Simulation summary

| Crystal | System | Method | Remark | Result |
|---|---|---|---|---|
| Si(001)-(2×1)-H surface with SB steps (unrebonded) | reaction SiH3(g) + H* → SiH4(g) (abstraction by a radical) at a surface Si atom at a step's edge, 4.73 nm² supercell | RPBE//r2SCAN+rVV10 | not checked against measurements; the surface has already gained unpaired spins | adsorption energy before reaction (negative if bound) 0.01 eV |
| non-crystalline SiO2 with 4.1 F atoms per square nanometre | ligand transfer F* + Hacac → acac* + HF, which hands acac to a top Si atom (originally bonded to 3 O and 1 F), 1.45 nm² supercell | HSE06-D3(BJ)//r2SCAN+rVV10 | not checked against measurements; one patch of a glass that a learned potential made | adsorption energy before reaction (negative if bound) -0.67 eV; reaction energy (from the separated reactants to the separated products) 0.42 eV; reaction energy (from the separated reactants to the adsorbed products, before desorption) 0.26 eV; desorption energy of the gaseous product 0.16 eV |